DFT results

## the reaction CHCHCHCCH* + O* → CHCCHCHC* + OH* on Ru(10-11)
harmonic transition-state theory on optB88-vdW//rev-vdW-DF2 results
remark: the same calculation in rev-vdW-DF2 missed its lab check on barriers
log10 of the forward rate constant in site⁻¹ s⁻¹ at 200 °C and unit coverages: 1.6
log10 of the forward rate constant in site⁻¹ s⁻¹ at 300 °C and unit coverages: 3.6
log10 of the forward rate constant in site⁻¹ s⁻¹ at 400 °C and unit coverages: 5.0
base-10 logarithm of the per-site reverse rate constant in s⁻¹ at 300 °C and unit coverages: 5.1

## EtI adsorbed on hydroxylated α-Al2O3(0001), with 15.3 bridging OH per nm², coverage 0.73 per nm², intact
ωB97M-V//r2SCAN+rVV10 results
remark: not checked against measurements
electronic adsorption energy ΔE_ads, exothermic negative: -0.55 eV

## monoclinic Ga2O3, oxygen vacancy complexed with substitutional magnesium on the gallium site (V_{O}–Mg_{Ga}), charge: 0 e, spin: 1/2, sites: O (CN = 3, mean d(O–Ga) = 1.91 Å) and Ga (CN = 6, mean d(Ga–O) = 2.00 Å), approx. symmetry: C1
PBEsol on HSE06 geometries results
remark: this charge is never the stable one
total gallium spin population: 0.56 electrons
total magnesium spin population: 0.05 electrons
total oxygen spin population: 0.39 electrons

## reaction CHCHCHCH(C)O* + O* → CHCCHCH(C)O* + OH* on the Mo(111) surface
harmonic transition-state theory on rev-vdW-DF2 results
remark: this method missed its lab check on barriers
log10 of the forward rate constant in site⁻¹ s⁻¹ at 200 °C and unit coverages: -3.0
log10 of the forward rate constant in site⁻¹ s⁻¹ at 300 °C and unit coverages: -0.1
log10 of the forward rate constant in site⁻¹ s⁻¹ at 400 °C and unit coverages: 1.9
base-10 logarithm of the per-site reverse rate constant in s⁻¹ at 300 °C and unit coverages: 4.7

## freestanding (-111)-oriented monoclinic ZrO2 (P21/c) thin film with a thickness of 3 cation layers, uncapped, lattice free to relax in plane, pre-relaxation areas
HSE06 on r2SCAN+rVV10 geometries results
remark: not checked against measurements
surface energy per unit area (mean of both faces): 0.99 J/m2
relative energy with the bulk monoclinic (P21/c) phase set to zero: 457.3 meV per cation
abs(E_vac(top face) − E_vac(bottom face)): 0.00 eV

## gas-phase dissociative ionization e⁻ + ZrCl3(OiPr) → ZrCl2(OiPr) + Cl⁺ + 2 e⁻
r2SCAN-D4//ωB97X-D3(BJ) results
remark: not checked against measurements
thermodynamic threshold energy at 0 K: 18.07 eV

## Y-substituted Al0.83Sc0.17N in the zinc blende structure, with an Y cation site fraction of 2.08%, cell and ions relaxed to zero stress, single Al39Sc8YN48 SQS cell
PBEsol results
remark: not checked against measurements
unit-cell edge length a: 4.472 Å

## TiAlN2 (I41/amd), O trapped at a vacancy of Al, O next to 2 Al and 3 Ti and 1 N, host N displaced off the lattice sites
r²SCAN results
remark: rough, from a coarse k-mesh
trace of the relaxation volume tensor: 6.4 Å³

## gaseous SiMe3(OPh)⁺, doublet, cation of: trimethyl(phenoxy)silane
ωB97X-D3(BJ) results
ZPE: 5.640 eV

## MoCl5/Si(100)-(2×1) with NH2 and H on opposite ends of each dimer and every NH2 on the same side of the row, intact molecule, surface coverage 0.85 nm^-2
r2SCAN+rVV10 results
remark: partly dissociated, with a bond stretched by over 18%; a bond of the surface opens
adsorbate charge state from Bader charge analysis (net charge, electron gain negative): -1.60 e
change in vacuum level on adsorption: 1.57 eV
adsorbate magnetic moment, Hirshfeld spin analysis, magnitude: 1.00 μB

## gas-phase dissociative ionization e⁻ + GaMe2(tBu) → GaMe2 + tBu⁺ + 2 e⁻
B2GP-PLYP-D3(BJ)//ωB97X-D3(BJ) results
remark: not checked against measurements
thermodynamic threshold energy at 0 K: 9.45 eV

## Ca2In (Pnma), r2SCAN structure, axes b < a < c
r2SCAN+SOC results
⟨vF⟩: 2.92 ×10⁵ m/s